DFT results

Ag<sub>5</sub>Al (Cmmm), (010) facet, 18.1 Å film | HISS | WF 4.1 eV
BaCaZn, film, in (110) orientation,, about 11 Å thick, with Eu for the outermost Ba | optPBE-vdW | WF 3.0 eV
nickel monosilicide (Pmmn), (100) facet, 8.8 Å film | r2SCAN+rVV10 | WF 4.9 eV [measured: NiSi (Pnma): work function = 4.84 eV]
L10 VRh, (110) facet, 21.0 Å film | BEEF-vdW | WF 4.7 eV
La<sub>2</sub>Zr<sub>3</sub>Zn<sub>2</sub> (R3m), (11-20) facet, 5.1 Å film | r2SCAN meta-GGA | WF 3.1 eV
Ti<sub>5</sub>Zn<sub>4</sub>Al (P4/mmm), (101) facet, 8.3 Å film | HISS | WF 3.9 eV
Zr<sub>2</sub>RuGe<sub>2</sub> (P4/mbm), (100) facet, 9.7 Å film | DFT (PBEsol) | WF 4.0 eV
NbCuSn (Pnma), (001) facet, 11.8 Å film | DFT (PBEsol) | WF 4.2 eV
CaScPt2Ga2 (P-3m1), (11-20) surface, 8.7 Å film | optB88-vdW | WF 4.1 eV
MgIrO<sub>4</sub> (P2<sub>1</sub>/c), (001) facet, 7.5 Å film | DFT-LDA | WF 5.8 eV
Pt8Ni (I4/mmm), (100) surface, 12.3 Å film | GAM (remark: doubtful) | WF 5.1 eV
SrMgAu (Pnma), (010) facet, 4.5 Å film | r2SCAN meta-GGA | WF 2.3 eV
RuPt<sub>3</sub> (P4/mmm), (110) facet, 7.7 Å film | r2SCAN meta-GGA | WF 5.5 eV
LaScGa2 (Fm-3m), (110) surface, 7.5 Å film | HSE06 hybrid DFT | WF 3.7 eV
Nb2Te3 (P21/m), (010) surface, 8.9 Å film | r2SCAN meta-GGA | WF 4.7 eV
Sc<sub>5</sub>CoNi<sub>4</sub> (P4/mmm), (110) facet, 4.4 Å film | HSE06 hybrid DFT (remark: doubtful) | WF 3.3 eV